Simulation summary

harmonic transition-state theory on r²SCAN+rVV10//rev-vdW-DF2 predicts that the reaction CHCHC(CHC)CHCH* → CHCHC(CHC)CHC* + H* on Ni(111) (remark: the same calculation in rev-vdW-DF2 missed its lab check on barriers) has a log10 k_fwd (s⁻¹) at 200 °C of 7.7, a log10 k_fwd (s⁻¹) at 300 °C of 8.7, a log10 k_fwd (s⁻¹) at 400 °C of 9.4 and a log10 of the reverse reaction rate per site in s⁻¹ at unit coverages and 300 °C of 8.5. transition-state theory on r²SCAN+rVV10 predicts that the reaction [C4H12NSi]* + Ru(tmm)(CO)3 → [C4H12NSi]Ru(tmm)(CO)2* + CO (Ru(tmm)(CO)3 = tricarbonyl(trimethylenemethane)ruthenium) at a full inhibitor layer of bis(dimethylamino)dimethylsilane (bound by SiMe2(NMe2)2 + H* → SiC4H12N* + C2H7N; 2.0 per nm²), less one molecule per cell, on β-Si3N4(0001) with 6.0 OH/nm² and 6.0 NH/nm² (1.50 nm² surface unit cell, gas-phase pressure of 10 Pa) (remark: not checked against measurements; an unconfirmed saddle; the slab has a lower form; with estimated vibrations) has a log10 of the site-normalised net rate (s⁻¹) at 150 °C, parallel reactions not considered of -22.0, a log10 of the site-normalised net rate (s⁻¹) at 250 °C, parallel reactions not considered of -18.1 and a log10 of the site-normalised net rate (s⁻¹) at 350 °C, parallel reactions not considered of -15.4. LDA on r²SCAN+rVV10 geometries gives a short-circuited TiN(111)/Hf0.5Zr0.5O2(001)/TiN(111) capacitor with a polar Pca2_1 film and Ti-terminated electrodes (8 cation planes thick, ordered alloy, rock-salt TiN strained to fit the film, abrupt single-domain model, polarization counted from cubic fluorite, polarized from bottom to top, with one O vacancy in the outermost layer at the top interface, one per 79 Å², neutral cell) (remark: not checked against measurements; the film became distorted at an interface) a defect formation energy of the vacancy (chemical potential from O2 at 0 K, no correction applied) of 5.76 eV. r²SCAN+rVV10 gives a VN(001)/P4mm-BaTiO3(001)/VN(001) capacitor under short-circuit boundary conditions (17 cation planes thick, ending in BaO, rock-salt VN strained to fit the film, abrupt single-domain model, planes counted from the interface that the polarization points away from) (remark: not checked against measurements) an average Bader charge of the cations in cation plane 13 of 1.56 e, an average Bader charge of the cations in cation plane 14 of 2.29 e, an average Bader charge of the cations in cation plane 15 of 1.57 e, an average Bader charge of the cations in cation plane 16 of 2.27 e and an average Bader charge of the cations in cation plane 17 of 1.55 e. r²SCAN+rVV10 predicts that Ce-alloyed polar Pca2₁ HfO2 with Ce on 12.5% of cation sites ((001) film, +2% epitaxial strain, one Hf28Ce4O64 SQS supercell) has a crystal volume per cation-sublattice site of 35.08 Å3, a mean displacement of the anions along the polar axis from the cubic fluorite positions of 0.249 Å and a σin-plane, mean (+ tensile, − compressive) of 8.0 GPa. r²SCAN+rVV10 gives the reaction Hf* + 4 F* + 3 Al(CH3)3(g) → Hf vacancy + HfF(CH3)3(g) + 3 AlF(CH3)2(g) at a top Hf atom (originally bonded to 6 F) on HfF4 in amorphous form (1.39 nm² surface cell) (remark: this method missed its lab check on which materials etch; one site of one small amorphous model) a total reaction energy per atom removed of 3.72 eV. HSE06 hybrid DFT predicts that indium-site zinc paired with a hydrogen interstitial defect in bixbyite In2O3 (charge +1, spin 1/2, on the In site with 6 O at a mean 2.19 Å, about C1 symmetry, nucleus: In with 6 O at 2.12 to 2.27 Å, 2.27 Å from the atom with the most spin) (remark: the isotropic part lacks core polarization) has an A(¹¹⁵In) principal value (smallest in magnitude) of -48.0 MHz, an intermediate-magnitude principal value of the ¹¹⁵In hyperfine tensor of -50.0 MHz and a largest-magnitude principal value of the ¹¹⁵In hyperfine tensor of -55.4 MHz. r²SCAN-D4/SMD//B3LYP-D4 gives Si–Si bond cleavage in the silicon cluster model SiH(SiH3)2-SiH3 by aqueous HO2⁻ with the O–O bond left intact (3 extra explicit H2O, [etchant] = 1 M, associative pathway) (remark: this method missed its lab check) a complexation free energy at 25 °C (reactant complex minus separated reactants) of 24.8 kJ/mol, an activation free energy from the separated reactants to the first transition state (Si–O bond formation) at 25 °C of 35.3 kJ/mol, a Gibbs free energy of the intermediate (adduct) relative to the separated reactants at 25 °C of 26.3 kJ/mol, a ΔG(TS2) vs. separated reactants (Si-Si breaks, H transfer, 25 °C) of 76.2 kJ/mol and a G_rel of the product complex (25 °C, reference: infinitely separated reactants) of -33.0 kJ/mol.